HSE06 ΔSCF on r2SCAN geometries run on amorphous Ga-Zn oxide (Ga:Zn = 5:1), O atom (of a hydroxyl; neighbours Ga at 1.88 Å (which has 4 O), Ga at 1.99 Å (5 O); H at 0.974 Å; 0.97 Å from the defect) at an O vacancy holding two H (charge +2; as one H on metal and a hydroxyl; the missing O was bonded to 3 Ga; nearest metals Ga at 1.8 Å, Ga at 1.9 Å, Ga at 2.2 Å, Ga at 3.4 Å and Ga at 3.7 Å) (remark: a learned potential made the glass; without the cell's charged background, about 0.2 eV higher per unit of positive charge) finished: oxygen 1s core-level binding energy minus its mean value in the film without defects = 1.69 eV
LAK ΔSCF on r2SCAN geometries run on amorphous 1:3:2 indium-gallium-zinc oxide, O atom (neighbours Ga at 1.84 Å (which has 4 O), Ga at 1.86 Å (5 O), Zn at 1.91 Å (5 O)), quenched structure 3, no defects (remark: not checked against measurements; a learned potential made the glass) finished: oxygen 1s core-level binding energy minus its mean value in the film without defects = 0.06 eV
r2SCAN ΔSCF run on amorphous In-Ga-Zn oxide (In:Ga:Zn = 2:1:3), O atom (neighbours Ga at 1.80 Å (which has 4 O), In at 2.15 Å (5 O), In at 2.19 Å (5 O); 2.53 Å from the defect) at an O vacancy holding one H (charge +1; as H on metal; the missing O was bonded to 1 In, 2 Ga and 1 Zn; nearest metals Ga at 1.8 Å, Zn at 2.0 Å, Ga at 2.3 Å, In at 2.6 Å and In at 3.3 Å) (remark: not checked against measurements; a learned potential made the glass; without the cell's charged background, about 0.2 eV higher per unit of positive charge) finished: oxygen 1s core-level binding energy minus its mean value in the film without defects = -0.23 eV
PBEsol ΔSCF on r2SCAN+rVV10 geometries run on clean Si(100)-p(2×2) with buckled dimers, O atom (in OH; bonded to H, and to Si of the surface) of reacted SiMe3(OH) (split into C3H9Si (on Si) and OH (on Si)), adsorbate coverage of 0.85 per nm² (remark: not checked against measurements; other products may be lower) finished: core-level O 1s binding-energy shift (relative to O bonded to H and Si in gaseous SiMe3(OH)) = -1.15 eV